Simulation summary

lithium niobium bismuth oxide Li₂NbBiO₆ [R3, #146], ε_biax = +4.5% in the (0001) plane, all other strains zero
functional: optB88-vdW
remark: doubtful
reciprocal of the direction-averaged inverse hole effective mass: 3.220 m_0

SnSi₅Ge₆ [Pm, #6], +1.6% axial strain in the [100] direction
functional: GFN1-xTB (tight binding)
remark: doubtful: the gap is so narrow that the bands may be inverted
reciprocal of the direction-averaged inverse hole effective mass: 0.153 m_0

lanthanum yttrium indium oxide LaYIn₂O₆ [P3m1, #156], under 3 GPa pressure
functional: mBJ
reciprocal of the direction-averaged inverse hole effective mass: 4.629 m_0

indium gallium aluminum phosphide In₂GaAlP₄ [P4̄m2, #115], +0.5% (001) biaxial strain
functional: GLLB-SC
reciprocal of the direction-averaged inverse hole effective mass: 0.258 m_0

cadmium magnesium sulfide CdMg₄S₅ [R3m, #160]
functional: DFT-r2SCAN
reciprocal of the direction-averaged inverse hole effective mass: 0.651 m_0

Ge5Si9 [R3m]
functional: revTPSS
reciprocal of the direction-averaged inverse hole effective mass: 0.158 m_0

Ge2CO6 [C222]
functional: PW91
remark: doubtful
reciprocal of the direction-averaged inverse hole effective mass: 3.322 m_0

GeSiO₄ [I4₁md, #109]
functional: DFT-PBEsol
reciprocal of the direction-averaged inverse hole effective mass: 1.254 m_0

gallium aluminum nitride GaAl₃N₄ [P4̄3m, #215], ε_biax = +1.6% in the (001) plane, all other strains zero
functional: PBE+D3
reciprocal of the direction-averaged inverse hole effective mass: 0.609 m_0

zinc-blende AlAs [F4̄3m, #216], -0.5% (001) biaxial strain
functional: WC
reciprocal of the direction-averaged inverse hole effective mass: 0.232 m_0
E(ε) − E(0): 0.393 meV atom⁻¹
mean in-plane stress (negative in compression): -0.544 GPa

tantalum oxide Ta₂O₅ [Pmmn, #59], +2.25% axial strain in the [010] direction
functional: DFT-PBE
reciprocal of the direction-averaged inverse hole effective mass: 2.160 m_0

SnSi7C8 [Pm]
functional: DFT (LDA)
reciprocal of the direction-averaged inverse hole effective mass: 0.695 m_0

scandium indium aluminum nitride Sc₃InAl₂N₆ [Cm, #8], ε_biax = +1.5% in the (001) plane, all other strains zero
functional: DFT-PBEsol
remark: doubtful
reciprocal of the direction-averaged inverse hole effective mass: 0.615 m_0

Sr3Si2Sb4 [C2/c]
functional: PBEsol+D3
reciprocal of the direction-averaged inverse hole effective mass: 0.285 m_0

PbCdF4 [P4/mmm], -1.5% uniaxial strain along [110]
functional: GLLB-SC
remark: doubtful
reciprocal of the direction-averaged inverse hole effective mass: 1.778 m_0

InTaCl8 [P2]
functional: LAK
remark: doubtful
reciprocal of the direction-averaged inverse hole effective mass: 2.696 m_0

zirconium hafnium oxide ZrHf₃O₈ [P4̄m2, #115], at the lattice parameters of ZrTi₃O₈
functional: DFT-PBEsol
remark: doubtful
reciprocal of the direction-averaged inverse hole effective mass: 0.940 m_0

MoSeTe [R3m]
functional: DFT (LDA)
reciprocal of the direction-averaged inverse hole effective mass: 1.058 m_0

Al₄P₃Sb [Cm, #8], [010], [001] shear strain component = +2.4%
functional: DFT-r2SCAN
reciprocal of the direction-averaged inverse hole effective mass: 0.301 m_0
E(ε) − E(0): 2.005 meV atom⁻¹
shear stress component: 1.189 GPa

Y₂PF₃ [Cmmm, #65]
functional: rVV10
remark: doubtful
reciprocal of the direction-averaged inverse hole effective mass: 2.315 m_0

AlPN₂ [C2/m, #12]
functional: rev-vdW-DF2
reciprocal of the direction-averaged inverse hole effective mass: 0.953 m_0

Ba₂OI₂ [Cmmm, #65]
functional: DFT-r2SCAN
reciprocal of the direction-averaged inverse hole effective mass: 0.652 m_0

lithium niobium sulfide LiNbS₃ [R3c, #161], -1.5% (0001) biaxial strain
functional: DFT-PBE
reciprocal of the direction-averaged inverse hole effective mass: 0.707 m_0
E(ε) − E(0): 2.468 meV atom⁻¹
mean in-plane stress (negative in compression): -1.365 GPa

SnO, sheet, on the lattice of PbO
functional: DFT-PBEsol
remark: doubtful
reciprocal of the direction-averaged inverse hole effective mass: 1.815 m_0

Pt₂SSe₃, two-dimensional crystal
functional: rev-vdW-DF2
remark: doubtful
reciprocal of the direction-averaged inverse hole effective mass: 2.238 m_0

SnGeSi₂O₈ [Pmmm, #47]
functional: RPBE
reciprocal of the direction-averaged inverse hole effective mass: 1.580 m_0

Al₂PAs [P3m1, #156]
functional: DFT-PBE
reciprocal of the direction-averaged inverse hole effective mass: 0.321 m_0

monoclinic MoRb₂O₄
functional: DFT-PBEsol
reciprocal of the direction-averaged inverse hole effective mass: 3.622 m_0

Zn4SSe2Te [P3m1], +0.8% biaxial strain in the (0001) plane
functional: GLLB-SC
reciprocal of the direction-averaged inverse hole effective mass: 0.307 m_0

TiSiO4 [P2], -2.4% uniaxial strain along [010]
functional: PBEsol+U
remark: doubtful
reciprocal of the direction-averaged inverse hole effective mass: 2.148 m_0

sodium tin oxide Na₄SnO₃ [Cc, #9]
functional: DFT-r2SCAN
reciprocal of the direction-averaged inverse hole effective mass: 1.946 m_0

cubic perovskite YAlO3 [Pm-3m]
functional: r²SCAN+rVV10
reciprocal of the direction-averaged inverse hole effective mass: 0.750 m_0
GH: 157.8 GPa
Young's modulus (Voigt–Reuss–Hill average): 383.9 GPa
elastic constant C11: 418.7 GPa
elastic constant C12: 129.3 GPa